formula; symmetry; case; functional; remark; result
hydrogenated amorphous silicon carbonitride (SiCN:H) with 21% H (modelled as Si46N32C26H28); -; reaction Si-C + H2 → Si-H + H-C of one molecule with one Si-C bond, at one 1.96 Å bond picked as typical, with the attacked Si bonded to 3 N and 1 C, and the leaving C to 4 Si at angles of 111°, 122° and 127° to the bond; transition-state theory on r2SCAN+rVV10; "not checked against measurements; the glass is a bond-switching model; other bonds change too; this glass's gap and easiest reactions may be those of defects; may be several orders of magnitude too high; no tunnelling or back reaction"; "decadic logarithm of the rate coefficient in s⁻¹ for a molecule in the site neighbouring the bond at 25 °C -28.5; log10 of the reaction rate per bond in s⁻¹ at 25 °C, in equilibrium with the gas at 1 bar -36.8"
C1 Mo1; P-6m2; Ca diffusing by the vacancy mechanism, substitutional on the Mo site, paired with a Mo vacancy, chemical potentials limited by the elemental phases or spontaneous vacancy formation, competing compounds neglected; optB86b-vdW on r2SCAN geometries; "the same calculation in r2SCAN missed its lab check; diffusion in real samples may be far faster"; "Mo-rich activation energy for diffusion via equilibrium vacancies 8.47 eV; C-rich activation energy for diffusion via equilibrium vacancies 8.02 eV"
H interstitial near the interface between Al2O3 and As-terminated GaAs(001); -; 7.3 Å into the GaAs from interface 2, the lower As-terminated (001) face of GaAs against Al2O3, bonded to 1 As + 1 Ga at charge +1, bonded to 1 Ga at charge -1; HSE; "one site in one model; this method missed its lab check"; Fermi-contact term A_iso for As-75, atom of highest spin density, q = 0 422.3 MHz
bare (110) face of In0.5Ga0.5As; -; O atom (bonded to O, and to Ga of the surface) of intact adsorbed O3, areal coverage of 0.69 per square nanometer; r2SCAN ΔSCF on r2SCAN+rVV10 geometries; "not checked against measurements; the alloy is an ordered stand-in; at best metastable, as a reacted form is lower; less sure, as electrons probably drifted into a level that the hole pulls down"; "O 1s binding energy shift relative to O bonded to O in gas-phase O3 -6.08 eV; final-state part of ΔBE(O 1s) vs. O bonded to O in O3(g) -3.48 eV"
N vacancy near the interface of SiO2 on Si3N4 (model 2); -; within a-Si3N4, 6.3 Å beyond interface 2, first shell of 3 Si; r²SCAN; "one site in one model; the glass itself may hold the carrier; its rebonding leaves an atom further out short of a bond; the same calculation in HSE06 missed its lab check"; Et − Ev (+3/+2), a-Si3N4 0.04 eV
amorphous SiO2 with 4.1 OH per nm²; -; "band of the bend of OH bonded to Si (the higher in wavenumber of 2 such; one mode per cell) at the reacting site before the step O-H* + O-Ru(EtCp)* → (O)2Ru* + EtCpH (earlier: Ru(EtCp)(dmpd) binds at O-H and loses dmpd as Hdmpd; dmpd = 2,4-dimethylpentadienyl), 1.5 nm² cell"; GGA-PBEsol; "not checked against measurements; one small patch, and a learned potential made the glass"; IIR per cell (E ⊥ surface) 10 km/mol
4H-SiC; -; (v_Si–F_i) defect complex, Si_k site, net magnetic moment 1 μB when the charge is -2 and 0 μB when it is -3; DD-r2SCAN + one-dimensional multiphonon theory with HSE06 coupling; such values missed their lab check badly, and real capture can be far faster; electron capture cross section by direct multiphonon emission at 300 K for the defect in charge state -2 4.9e-19 cm²
5-atom Mo cluster on the clean buckled-dimer Si(100)-p(2×2) surface; -; putative global minimum, unreacted with the surface; r2SCAN+rVV10; "this method missed its lab check; an atom lies within the surface; the intact adatom is only metastable; rests on an intact structure that is metastable against reacting with the surface"; "binding energy per atom relative to isolated adatoms (positive = bound) 0.58 eV; dissociation energy for loss of one atom as an isolated adatom 0.34 eV"
O6 Pb2 Ti1 Zr1; R3m; Ir_Pb center, 3a site, CN = 9 (O), d_avg = 2.77 Å; DD-RSH-CAM; -; "nearest-neighbour distance dNN of Ir (neighbour: O), charge 0 1.97 angstrom; Ir dopant offset from the lattice site at q = 0 1.50 angstrom; nearest-neighbour distance dNN of Ir (neighbour: O), charge -1 2.06 angstrom; Ir dopant offset from the lattice site at q = -1 1.59 angstrom"
Mn on the Al sublattice at the Σ9 (221)[1-10] symmetric tilt GB of CsCl-ordered NiAl; -; solute coverage of one atom per 0.74 nm²; RPBE; not checked against measurements; impurity segregation energy at the most favourable site with respect to a substitutional lattice site in bulk NiAl (negative = exothermic) -0.13 eV
non-crystalline In–Ga–Zn oxide with [In]:[Ga]:[Zn] = 4:2:3; -; "O atom (neighbours Zn at 1.89 Å (which has 4 O), In at 2.20 Å (3 O), In at 2.21 Å (6 O), In at 2.25 Å (6 O); 3.64 Å from the defect) at an O vacancy holding one H (charge 0; as H on metal; the missing O was bonded to 2 In and 1 Zn; nearest metals Zn at 1.9 Å, In at 1.9 Å, In at 2.9 Å, In at 2.9 Å and Ga at 3.2 Å)"; HSE06 on r2SCAN geometries; "a learned potential made the glass; this form is never the stable one in HSE06"; "s-orbital spin population in the atom's PAW sphere 0.006 electrons; p spin population ρp inside the atom's PAW sphere 0.077 electrons"
H3O⁺-driven hydrolytic Si–C bond breaking in aqueous solution for Si(OH)3–CH2F, a cluster model of an unexposed or plasma-treated low-k film; -; 3 added explicit waters, c(etchant) = 1 mol/L, along the associative path; ωB97M-V/C-PCM//B3LYP-D4; "this method missed its lab check; the change with temperature is unreliable; probably too high, as the hydronium must stay beside the bond"; "base-10 logarithm of the per-bond Eyring rate in s⁻¹ at 80 °C and an etchant concentration of 1 mol L⁻¹ -17.3; base-10 logarithm of the per-bond Eyring rate in s⁻¹ at 160 °C and an etchant concentration of 1 mol L⁻¹ -13.5"
N1 Ta2; P-3m1; freestanding [10-10]-oriented nanowire, 0.82 nm in diameter,, 21 atoms/cell, cell formula Ta14N7; r²SCAN; "magnetic here, unlike the bulk, perhaps spuriously; another spin state competes"; "maximum atomic magnetic moment 0.30 Bohr magnetons; minimum local magnetic moment (negative if antiparallel to the largest) -0.05 Bohr magnetons; summed site magnetic moments Σm_i per 21-atom cell 1.24 Bohr magnetons"
non-crystalline In-Ga oxide of metal composition In:Ga = 1:1; -; "H atom (of a hydroxyl; nearest O at 0.971 and 2.14 Å; its O has Ga at 2.03 Å (which has 5 O), Ga at 2.10 Å (5 O), In at 2.31 Å (6 O)) at interstitial H (charge +1; as a hydroxyl; nearest metals Ga at 2.5 Å, In at 2.6 Å, Ga at 2.6 Å, Ga at 2.7 Å and In at 2.8 Å)"; HSE06 on r2SCAN geometries; "such values missed their lab check, which had only other elements; a learned potential made the glass; includes a lasting rearrangement of the glass"; "²H quadrupole coupling C_Q (eQV_zz/h) 0.276 MHz; EFG asymmetry parameter η 0.04"
zincblende CdTe; F-43m; F_Te center, lowest formation energy configuration for each q; HSE; "a charge isn't stable at this strain; not checked against measurements"; "(+1/-1) charge transition level above the VBM at +1.5% hydrostatic volume change 1.545 eV; ε(+1/-1) − E_VBM at +2% (001) biaxial strain, lowest-energy orientation 1.434 eV"
layered hexagonal (held flat) ZnO with Be on 8.33% of the cation sites; -; clamped to the wurtzite phase's (0001) plane at +1% biaxial strain, one quasi-random Zn44Be4O48 cell; r2SCAN+rVV10; the same calculation in HSE06 missed its lab check; calculated band gap (counting any defect levels) 1.60 eV
m-HfO2; -; (Mg_Hf–Ti_Hf) defect complex, μ_tot(q = -2) = 0 μB, μ_tot(q = -3) = 1 μB; HISS; "the pair isn't bound at some charges; such values missed their lab check"; "reorganization energy in charge state -2, from the optimized geometry of charge state -3 1.16 eV; S (q = -2, from the q = -3 geometry) 20; 1D effective phonon energy ħΩ, charge -2, -2/-3 CCD 54 meV; reorganization energy in charge state -3, from the optimized geometry of charge state -2 1.21 eV; S (q = -3, from the q = -2 geometry) 21; 1D effective phonon energy ħΩ, charge -3, -2/-3 CCD 51 meV"
gaseous PFBr2; -; name: dibromofluorophosphine; binary-encounter-Bethe (BEB) theory on G0W0 levels//ωB97X-D3(BJ); not checked against measurements; E(σ_max) for electron-impact ionization 68 eV
C1 Zr1; Fm-3m; Ta_Zr center, element-rich limits at μi = μi(pure element) or where a vacancy formation energy reaches zero, other compounds neglected; optB86b-vdW on r2SCAN geometries; not checked against measurements; "heat of solution of bulk tantalum at the Zr-rich limit -0.57 eV; heat of solution of bulk tantalum at the C-rich limit -1.76 eV"
wurtzite AlN; P6_3mc; (Hf_Al–Y_Al) defect complex, charge 0, spin 1/2, about C1 symmetry, nucleus: Hf with 4 N at 2.02 to 2.10 Å, part of the defect and with the most spin; PBEsol on HSE06 geometries; "hardly checked against measurements for such a metal; the orbital term is left out, and may be large; the isotropic part lacks core polarization"; "isotropic component of the ¹⁷⁷Hf hyperfine tensor 100 MHz; ¹⁷⁷Hf dipolar HFC A_dip (A∥ = A_iso + 2A_dip) 22.8 MHz"
ZrO2(-111) (monoclinic, fluorinated surface, 18.0 F/nm²); -; "reaction Zr* + F* + Hhfac(g) → Zr(hfac)* + HF(g) at a top Zr atom (originally bonded to 6 F; already out on the surface, 6.4 Å from its lattice site), with surface reconstruction, 1.33 nm² surface cell"; rev-vdW-DF2//r2SCAN+rVV10; "not checked against measurements; the surface has many rebuilt forms, and lower ones may exist; the surface is metastable, as it has a lower form"; reaction energy of ligand uptake -0.22 eV
monoclinic ZrO2; P2_1/c; (La_Zr–Y_Zr) defect complex, charge -1, spin 1/2, about C1 symmetry, nucleus: O with 1 Zr at 2.08 Å, 1 O at 2.14 Å, 1 Y at 2.17 Å and 1 La at 2.31 Å, with the most spin; HSE; this charge is never the stable one; "¹⁷O isotropic hyperfine coupling constant -54.5 MHz; electron–nuclear dipolar coupling constant T for ¹⁷O (A∥ = A_iso + 2T) -87.9 MHz; oxygen-17 quadrupole coupling constant (QCC) -9.56 MHz; EFG asymmetry parameter η 0.20; site spin magnetisation (Voronoi-cell integration) 0.539 electrons; s-orbital spin population in the atom's PAW sphere 0.010 electrons"
amorphous In-Ga oxide (In:Ga = 1:2); -; "Ga atom (bonded to 4 O; 3.50 Å from the defect) at an O vacancy holding one H (charge +1; as H on metal; the missing O was bonded to 2 In and 1 Ga; nearest metals Ga at 1.9 Å, In at 2.7 Å, Ga at 3.0 Å, Ga at 3.2 Å and In at 3.2 Å)"; LAK on r2SCAN geometries; "such values missed their lab check; a learned potential made the glass"; nuclear quadrupole coupling constant C_Q of ⁷¹Ga 15.6 MHz
H-covered GaN(0001)-2×2 with N adatoms; -; "reaction SiH2Cl2(g) + H* → SiH2Cl* + HCl(g) (exchange with a surface group; the molecule's Cl atom bonds to the surface group's H atom, and the rest of the molecule stays on the surface) at a surface N adatom, 1.05 nm² cell"; HSE06-D3(BJ)//r2SCAN+rVV10; "not checked against measurements; a higher saddle may lie on the way; the saddle covers only a later part of the step; the saddle may be that of another motion"; "Ea from the start of the path 2.54 eV; apparent activation energy (TS relative to the separated reactants) -0.73 eV; overall kinetic barrier for reaction and desorption (largest cumulative climb between any state and a later one) 2.98 eV"
cubic BAs; F-43m; interstitial P, charge +1; r2SCAN + T-matrix; not checked against measurements; first (lowest) phonon-scattering resonance frequency, from phase shifts, whether sharp or broad 2.1 THz
non-crystalline In-Zn oxide of metal composition In:Zn = 5:1; -; "O atom (bonded to 4 In; 3.50 Å from the defect) at an O vacancy (charge 0; the missing O was bonded to 3 In; nearest metals In at 1.6 Å, In at 1.7 Å, In at 2.0 Å and In at 3.8 Å)"; r²SCAN; "such values missed their lab check; a learned potential made the glass"; "¹⁷O C_Q 1.83 MHz; EFG asymmetry parameter η 0.87"
substitutional Mo on Al sites at the Σ5 (310)[001] STGB in L1₂ Al3Sc; -; segregant areal density 1.89 nm^-2; LAK + Landauer transport; "the same calculation in r2SCAN missed its lab check on pure metals' clean boundaries; may not be converged"; "ΔγGB (specific resistance change from the clean GB) -0.010 fΩ m²; RA 1.80 fΩ m²; mean electron reflectance 51.0 %; ballistic Landauer conductance per unit area 0.2830 ×10¹⁵ S/m²"
rocksalt MgO; -; substitutional vanadium on the Mg site, μ_tot(q = +3) = 0 μB, μ_tot(q = +2) = 1 μB; r²SCAN; such values missed their lab check; PL FWHM (0 K, electron capture, initial charge +3) 0.65 eV
the reaction (Cp)* → CHCHCHCHCH* on Al-terminated Ni2Al3(10-11); -; -; rev-vdW-DF2; -; "C···C distance in the TS, breaking bond 2.15 angstrom; abs(ν_imag) at the TS, rigid slab 406 cm-1; net atomic Bader charges summed over the adsorbate in the transition state -2.40 e; E_ZPE(TS) − E_ZPE(IS) -0.09 eV"
GeF3-SnH3 + HO2⁻ reaction in aqueous solution (Ge–Sn bond oxidation, GeSn cluster model); -; stepwise oxidation mechanism, 3 additional explicit waters, etchant concentration 1 mol/L; ωB97M-V/C-PCM//B3LYP-D4; "this method missed its lab check; probably too high, as this functional overestimates saddles with a long O-O bond"; Gibbs energy of the fifth transition state relative to the separated reactants (Ge-O forms, O-O breaks and H transfer, 25 °C) 10.8 kJ/mol
MoO2I2* → MoO2I* + I* on Mo(110) precovered with 14.3 Zn/nm²; -; lateral cell area: 1.12 nm²; harmonic transition-state theory on optB88-vdW//rev-vdW-DF2; "the same calculation in rev-vdW-DF2 missed its lab check on clean surfaces' barriers; may be too fast, as any rise to the separated fragments isn't counted"; log10 of the reactive sticking probability at 300 °C 0.0
a 2-atom Re cluster on bare cubic TaN(100), distorted; -; lowest form found, unreacted with the surface; r2SCAN+rVV10; "this method missed its lab check; rests on an intact structure that is metastable against reacting with the surface; the slab's magnetism may be an artefact; a soft, vacancy-free slab, unlike the real crystal"; "binding energy per atom relative to isolated adatoms (positive = bound) 0.71 eV; dissociation energy for loss of one atom as an isolated adatom 1.43 eV; energy per atom relative to the bulk metal 3.00 eV; cohesive energy per atom of the adsorbed cluster, including its bonding to the surface, vs. free atoms (positive = bound) 4.96 eV"